compound; symmetry; functional; result; measured
Ti₅Mn₄; I4/mmm; DFT-PBEsol; "density 6.40 g/cm³; energy above competing phases 17 meV/atom; states at Fermi level 1.06 per eV per atom"; -
SrIn₂WTe₆; P1; DFT-r2SCAN; "density 5.90 g/cm³; energy above competing phases 78 meV/atom; cohesive energy 3.42 eV/atom; states at Fermi level 0.03 per eV per atom"; -
Al₂MoO₆; P4₂/mnm; DFT-r2SCAN; "density 4.73 g/cm³; energy above competing phases 60 meV/atom; cohesive energy 6.03 eV/atom"; -
ordered Sc₀.₆In₀.₄N; Cmmm; DFT-r2SCAN; "density 5.77 g/cm³; energy above competing phases 145 meV/atom; cohesive energy 5.29 eV/atom"; -
ordered TiGe₀.₅Si₀.₅; Amm2; DFT-r2SCAN; "density 5.32 g/cm³; cohesive energy 5.17 eV/atom; states at Fermi level 0.306 per eV per atom"; -
Ba₂Bi₂OSe₄; C2/m; DFT-r2SCAN; "density 6.29 g/cm³; energy above competing phases 32 meV/atom; cohesive energy 3.89 eV/atom"; -
ordered TlSbSe₀.₅S₁.₅; P1̄; DFT-r2SCAN; "density 5.78 g/cm³; energy above competing phases 21 meV/atom; cohesive energy 2.96 eV/atom"; -
LiVO2; I41/amd; r2SCAN+U; "density 4.18 g/cm³; energy above competing phases -21 meV/atom"; LiVO2 (R-3m): density 4.4 g/cm³
Sr₃Ti₂TcO₉; C2/c; r2SCAN+U; "density 5.49 g/cm³; energy above competing phases 3 meV/atom"; -
BiHg₃SeS₃Br; P2₁3; r2SCAN+rVV10; "density 6.74 g/cm³; energy above competing phases 152 meV/atom; cohesive energy 2.25 eV/atom"; -
TiMo₃; Fm3̄m; DFT-r2SCAN; "density 8.96 g/cm³; cohesive energy 5.50 eV/atom; states at Fermi level 0.786 per eV per atom"; -
Mn₆Si₂B; P6̄2m; DFT-r2SCAN; "density 6.12 g/cm³; energy above competing phases 38 meV/atom; cohesive energy 4.19 eV/atom; states at Fermi level 0.44 per eV per atom"; -
Cu₄AlP₂; P3m1; r2SCAN+rVV10; "density 5.70 g/cm³; energy above competing phases 275 meV/atom; cohesive energy 3.89 eV/atom; states at Fermi level 0.23 per eV per atom"; -
SiS2-type beryllium dichloride; -; DFT-r2SCAN; "density 1.87 g/cm³; energy above competing phases 9 meV/atom; cohesive energy 3.77 eV/atom"; "density 1.9 g/cm³ (orthorhombic, 298 K); BeCl2 (phase not stated): cohesive energy 245.4 kcal/mol (298 K)"
Ti₂TaMn₃Ge₃; Amm2; DFT-PBEsol; "density 8.98 g/cm³; energy above competing phases -2 meV/atom; states at Fermi level 0.36 per eV per atom"; -
PbAlF₇; Imma; DFT-r2SCAN; "density 4.48 g/cm³; energy above competing phases 42 meV/atom; cohesive energy 4.22 eV/atom"; -
ThCo₂; R3̄m; DFT-r2SCAN; "density 11.93 g/cm³; cohesive energy 5.16 eV/atom"; -
CuAl; Pnma; DFT-r2SCAN; "density 5.65 g/cm³; cohesive energy 3.95 eV/atom; states at Fermi level 0.206 per eV per atom"; CuAl (η, C2/m): density 5.31 g/cm³
Co₂As₂O₇ (cobalt(II) pyroarsenate); C2; r2SCAN+U; "density 4.80 g/cm³; energy above competing phases 21 meV/atom"; -
MgCoPdO₃; P2/m; r2SCAN+U; "density 6.60 g/cm³; energy above competing phases 29 meV/atom; states at Fermi level 0.08 per eV per atom"; -
AgSbSe; P2₁/c; r2SCAN+rVV10; "density 6.60 g/cm³; energy above competing phases 70 meV/atom; cohesive energy 2.98 eV/atom; states at Fermi level 0.00 per eV per atom"; -
BaZn₂S₃; P4₂/mnm; DFT-r2SCAN; "density 4.48 g/cm³; energy above competing phases 73 meV/atom; cohesive energy 3.71 eV/atom"; -
TiVSiO₅; C2/c; r2SCAN+U; "density 3.77 g/cm³; energy above competing phases 17 meV/atom"; -
SrLaFeMoO₆; P2₁; r2SCAN+U; "density 6.28 g/cm³; energy above competing phases 17 meV/atom"; -